Computed values

CsCl-type LiTl
functional: PBEsol
phonon-limited resistivity at 300 K: 10.5 μΩ cm

In1 Pb2 S4 Tl1 (#65)
functional: r2SCAN+rVV10
static dielectric constant: 64.1

ordered Cs₁.₅Rb₀.₅O (#166)
functional: r2SCAN
net magnetic moment: 0.00 μB/atom

Ir2 Pa2 Y3 (#5)
functional: r2SCAN
largest atomic moment: 0.57 μB
magnetisation: 0.13 T
size of the spin polarisation at Fermi level: 20 %

gamma-GaSe (#160)
functional: a fit to the RPA's screening (on r2SCAN's bands)
inverse range of the screening: 1.20 Å⁻¹

Al1 Ge1 Na1 O4 (#82)
functional: r2SCAN
largest coupling of a longitudinal thickness vibration: 5.7 %
largest longitudinal piezoelectric strain coefficient: 8.6 pC/N
largest longitudinal piezoelectric stress coefficient: 0.55 C/m²
largest transverse coefficient e31,f of a clamped film: 0.82 C/m²
largest longitudinal piezoelectric voltage coefficient: 148.7 mV m/N
largest harvesting figure e31,f²/ε: 10.7 GPa

LiTaN2 (I41/amd)
functional: r2SCAN
density: 8.92 g/cm³
cohesive energy: 6.05 eV/atom

Au2 Cu1 Rb1 (#191)
functional: r2SCAN+rVV10
formation energy: -0.05 eV/atom